- gas-phase reaction SiBr2I2 → SiBr2I + I: r2SCAN-D4//PBE0-D3(BJ) reaction enthalpy at 298 K 262.7 kJ mol⁻¹
- gas-phase reaction CoF2 + SiH4 → CoHF + SiH3F: r2SCAN-D4//PBE0-D3(BJ) (remark: not checked against measurements; the program warned about an electronic state) reaction enthalpy at 298 K 0.1 kJ mol⁻¹
- gas-phase reaction SeHCl → Se + HCl: ωB97M(2)//PBE0-D3(BJ) (remark: not checked against measurements) reaction enthalpy at 298 K 132.0 kJ mol⁻¹
- gas-phase reaction WCp2H2 + H2 → WCpH3 + CpH: CCSD(T)//PBE0-D3(BJ) (remark: not checked against measurements; a ground state's spin is unsure) reaction enthalpy at 298 K 353.9 kJ mol⁻¹
- gas-phase reaction PH3 + NH3 → PH2(NH2) + H2: PBE0-D3(BJ) (remark: not checked against measurements) reaction enthalpy at 298 K 41.6 kJ mol⁻¹, ΔS of reaction at T = 298 K and p = 1 bar -13 J/(mol K)
- the gas-phase oxidative addition Ir(acac)(CO) + SiH2Cl2 → Ir(SiH2Cl)(acac)Cl(CO), acac: acetylacetonate: ωB97M-V//ωB97X-D3(BJ) (remark: this method missed its lab check on transition metals' reaction enthalpies) enthalpy of reaction at 298 K -193.4 kJ mol⁻¹, reaction Gibbs free energy (T = 100 °C, p = 1 bar) -127.5 kJ mol⁻¹, reaction Gibbs free energy (T = 200 °C, p = 1 bar) -108.9 kJ mol⁻¹, reaction Gibbs free energy (T = 300 °C, p = 1 bar) -90.4 kJ mol⁻¹, reaction Gibbs free energy (T = 400 °C, p = 1 bar) -72.0 kJ mol⁻¹
- protonolysis reaction Zn(C2H5)2(g) + CH3OH(g) → Zn(C2H5)(CH3O)(g) + C2H6(g): r2SCAN-D4//ωB97X-D3(BJ) enthalpy of reaction at 298 K -77.4 kJ mol⁻¹
- gas-phase reaction cymene → cyclo[C(C(CH2)(CH3))CHCHC(CH3)CHCH] + H2, cymene: p-cymene: rev-vdW-DF2//PBE0-D3(BJ) (remark: not checked against measurements) reaction enthalpy at 298 K 101.7 kJ mol⁻¹
- gas-phase reaction CHCCHCCHCHO → CHCCHCCH + HCO: ωB97M-V//PBE0-D3(BJ) (remark: not checked against measurements) reaction enthalpy at 298 K 295.1 kJ mol⁻¹
- ligand redistribution SiH3N(CH3)2(g) + AlI3(g) → SiH2IN(CH3)2(g) + AlHI2(g): r2SCAN-D4//ωB97X-D3(BJ) (remark: not checked against measurements) enthalpy of reaction at 298 K 38.1 kJ mol⁻¹
- gas-phase reaction B(NEt2)3 + NH3 → B(NH2)(NEt2)2 + HNEt2: ωB97M(2)//PBE0-D3(BJ) (remark: not checked against measurements) reaction enthalpy at 298 K -0.9 kJ mol⁻¹
- the gas-phase reaction Mo(NtBu)2(OiPr)2 → Mo(NtBu)2H(OiPr) + Me2CO: ωB97M-V//PBE0-D3(BJ) (remark: not checked against measurements) reaction enthalpy at 298 K 131.9 kJ mol⁻¹, Gibbs free energy change of the reaction at 298 K and 1 bar 73 kJ mol⁻¹, Gibbs free energy change of the reaction at 500 K and 1 bar 31 kJ mol⁻¹, Gibbs free energy change of the reaction at 700 K and 1 bar -11 kJ mol⁻¹
- the gas-phase ligand exchange MoF6 + SiH2Cl2 → MoClF5 + SiH2ClF: r2SCAN-D4//ωB97X-D3(BJ) (remark: not checked against measurements) enthalpy of reaction at 298 K -16.4 kJ mol⁻¹
- the gas-phase silylation RuCl4 + Si2H6 → Ru(SiH3)Cl3 + SiH3Cl: r2SCAN-D4//ωB97X-D3(BJ) (remark: not checked against measurements; a ground state's spin is unsure; a species has a lower, rearranged form) enthalpy of reaction at 298 K -119.2 kJ mol⁻¹
- reaction of MoO2F2 with SiH4 to form MoO2(SiH3)F and HF in the gas phase: PBE0-D3(BJ)//ωB97X-D3(BJ) (remark: not checked against measurements; a species has a lower, rearranged form) enthalpy of reaction at 298 K 101.3 kJ mol⁻¹
- gas-phase abstraction Pt(MeCp)(CH3)3 + OH → Pt(MeCp)(CH2)(CH3)2 + H2O: r2SCAN-D4//ωB97X-D3(BJ) (remark: the same calculation in ωB97M-V missed its lab check on transition metals' reaction enthalpies) enthalpy of reaction at 298 K -83.6 kJ mol⁻¹
- gas-phase reaction AsH2(SiMe3) → AsH + SiHMe3: ωB97M(2)//PBE0-D3(BJ) (remark: not checked against measurements) reaction enthalpy at 298 K 188.2 kJ mol⁻¹
- gas-phase reaction In(iPr-fmd)3 + NH3 → In(NH2)(iPr-fmd)2 + HiPr-fmd, iPr-fmd: N,N'-diisopropylformamidinato: PBE0-D3(BJ) (remark: not checked against measurements) reaction enthalpy at 298 K 78.8 kJ mol⁻¹, ΔS of reaction at T = 298 K and p = 1 bar 95 J/(mol K)
- gas-phase reaction TiH(OEt)3 → Ti(OEt)2 + EtOH: ωB97M(2)//PBE0-D3(BJ) (remark: not checked against measurements) reaction enthalpy at 298 K 274.2 kJ mol⁻¹
- the gas-phase reaction La(NEt2)3 + NH3 → La(NH2)(NEt2)2 + HNEt2: ωB97M-V//PBE0-D3(BJ) (remark: not checked against measurements) reaction enthalpy at 298 K 4.0 kJ mol⁻¹, Gibbs free energy change of the reaction at 298 K and 1 bar -10 kJ mol⁻¹, Gibbs free energy change of the reaction at 500 K and 1 bar -21 kJ mol⁻¹, Gibbs free energy change of the reaction at 700 K and 1 bar -33 kJ mol⁻¹
- gas-phase reaction SiH3(NHtBu) → SiH2 + tBuNH2: ωB97M(2)//PBE0-D3(BJ) (remark: not checked against measurements) reaction enthalpy at 298 K 272.2 kJ mol⁻¹
- gas-phase addition reaction of RuO4 with H2O giving RuO3(OH)2: r2SCAN-D4//ωB97X-D3(BJ) (remark: not checked against measurements; a species has a lower, rearranged form) enthalpy of reaction at 298 K 83.8 kJ mol⁻¹
- gas-phase reaction Cu(thd)2 + NH3 → Cu(NH2)(thd) + Hthd, thd: 2,2,6,6-tetramethyl-3,5-heptanedionato: PBE0-D3(BJ) (remark: not checked against measurements) reaction enthalpy at 298 K 104.3 kJ mol⁻¹, ΔS of reaction at T = 298 K and p = 1 bar 59 J/(mol K)
- gas-phase reaction SnI4 + NH3 → SnI3(NH2) + HI: ωB97M-V//PBE0-D3(BJ) (remark: not checked against measurements) reaction enthalpy at 298 K 98.8 kJ mol⁻¹, Gibbs free energy change of the reaction at 298 K and 1 bar 90 kJ mol⁻¹, Gibbs free energy change of the reaction at 500 K and 1 bar 82 kJ mol⁻¹, Gibbs free energy change of the reaction at 700 K and 1 bar 74 kJ mol⁻¹